Simulation summary

formula, symmetry, system, theory, remark, result
aqueous [Bi(OH)2(H2O)4]⁺, -, "roughly octahedral, singlet", ωB97M-V/SMD//B3LYP-D4 with 12 explicit outer waters, -, mean total outer-water charge ⟨Q_IAO⟩ 0.13 e
aqueous cleavage of the P-O bond of [PH(O)2-OCH2CH3]⁻ by OH⁻, -, "associative attack at 1 molar etchant, with 3 more water molecules included explicitly", ωB97M-V/C-PCM//B3LYP-D4, this method missed its lab check; continuum solvation is poor at so high a charge, Gibbs energy of activation at 25 °C taken as the largest increase from the reactants or any preceding minimum 129.1 kJ mol⁻¹; per-bond log10 TST rate (rate in s⁻¹) for 1 M etchant at T = 25 °C -9.8
amorphous form of Ga2O3, -, "O atom (bonded to 3 Ga; 3.39 Å from the defect) at an O vacancy holding one H (charge +1; as H on metal; the missing O was bonded to 3 Ga; nearest metals Ga at 1.7 Å, Ga at 1.9 Å, Ga at 2.5 Å, Ga at 3.1 Å and Ga at 3.5 Å)", DFT-r2SCAN, such values missed their lab check; a learned potential made the glass, ¹⁷O QCC (C_Q) 5.77 MHz; electric-field-gradient (EFG) asymmetry η 0.44
Si dangling bond (backed by three N) near the interface of SiO2 on Si3N4, -, "6.8 Å into the amorphous Si3N4 from interface 1, Fermi level at the VBM of amorphous Si3N4, against H2 molecules", DFT-r2SCAN, one site in one model; a lower state of another sort isn't counted; not checked against measurements, E_form(q = -1) with respect to the H-passivated site 4.15 eV
monoclinic HfO2, P21/c, "Co on Hf's site, charge +1, spin 1, about C1 symmetry, nucleus: O with 1 Co at 1.86 Å and 2 Hf at 2.08 to 2.09 Å, 1.86 Å from the atom with the most spin", r²SCAN on HSE06 geometries, "a lower, rearranged state exists; the ground state is unsure; in a test radical the isotropic part was over 25% off the all-electron value", ¹⁷O hyperfine coupling (A_xx + A_yy + A_zz)/3 -0.93 MHz; anisotropic ¹⁷O hyperfine coupling constant b (A∥ = a + 2b) 4.52 MHz
gaseous Zr(NHMe)4, -, name: tetrakis(methylamido)zirconium, ωB97X-D3(BJ), -, length of the shortest bond between central Zr and ligand N 2.039 Å; longest centre–ligand distance r_max(Zr–N) 2.052 Å; min ∠N-Zr-N 107 °; largest N–Zr–N bond angle 111 °
gas-phase dissociative ionization e⁻ + SiMe(NEt2) → Si(NEt2) + CH3⁺ + 2 e⁻, -, -, r²SCAN-D4//ωB97X-D3(BJ), not checked against measurements, 0 K thermochemical threshold energy 12.96 eV
the gas-phase reaction Si(vinyl)(OMe)3 → SiH(OMe)3 + C2H2, -, -, ωB97M(2)//PBE0-D3(BJ), not checked against measurements, enthalpy of activation at 298 K (one step) 379.4 kJ mol⁻¹
CHOH_ads on rhodium (211), -, -, rev-vdW-DF2, "some starts fell apart, so it may be short-lived", net charge of the adsorbed species by Bader analysis -0.07 e; Δφ on adsorption at 1.07 nm² per adsorbate 0.02 eV; highest-frequency harmonic mode of the adsorbate 3261 cm-1
amorphous In-Ga-Zn-O (In:Ga:Zn = 4:1:1), -, "O atom (bonded to 1 In and 2 Ga at 1.83 to 2.11 Å), undefected host, quenched structure no. 2", r²SCAN with semicore states, such values missed their lab check; a learned potential made the glass, ¹⁷O QCC (C_Q) 4.30 MHz
clean Si0.5Ge0.5(001)-2×1, -, "band of the umbrella of GeH3 bonded to Si (one mode per cell) at the reacting site after the step GeH4(g) → GeH3* + H* (at the two atoms of one dimer (bare Si and bare Si)), 2.5 nm² per periodic cell", DFT-PBEsol, not checked against measurements; the product may have lower forms, IR band intensity per simulation cell (electric field along the surface normal) 86 km/mol
α-quartz SiO2(0001) with 9.7 geminal silanols per nm², -, "etch step (*O)SiF3 + HCl(g) → *OH + SiClF3(g) (HCl breaking the last Si-O back bond; once the site has reacted with 1 HF), 1.44 nm² cell", transition-state theory on ωB97M-V//r²SCAN+rVV10 with a CCSD(T) cluster correction, r2SCAN+rVV10 missed its lab check on barriers, "lg(r/s⁻¹) per free surface site at 25 °C, starting from the gas at a pressure of 1 Torr -24.8; lg(r/s⁻¹) per free surface site at 250 °C, starting from the gas at a pressure of 1 Torr -13.3; lg(r/s⁻¹) per free surface site at 600 °C, starting from the gas at a pressure of 1 Torr -7.1; log10 k (k in s⁻¹) at 25 °C, starting from the adsorbed state -17.3; log10 k (k in s⁻¹) at 250 °C, starting from the adsorbed state -4.7"
gaseous HfCl3(NH3), -, name: amminetrichlorohafnium, ωB97M-V without VV10//ωB97X-D3(BJ), -, magnitude of the dipole moment 5.69 D
the (32-51) twin boundary in hcp Hf, -, -, DFT-r2SCAN, this method missed its lab check, grain boundary energy per unit area 0.893 J/m²; ΔV/A 0.13 Å
L21 Ni2ScAl, -, -, RPBE + Boltzmann transport, the same calculation in r2SCAN missed its lab check, "electron mean free path at 295 K, ρλ/ρ_ph 6.48 nm; current-weighted electron mean free path at 295 K 6.99 nm"
electron-induced heterolytic cleavage CH2(SiH3)2 → SiH3CH2SiH2⁺ + H⁻ with isomerization of the cation in the gas phase, -, "parent molecule: 1,3-disilapropane", ωB97M-V//ωB97X-D3(BJ), not checked against measurements, 0 K thermochemical threshold energy 9.68 eV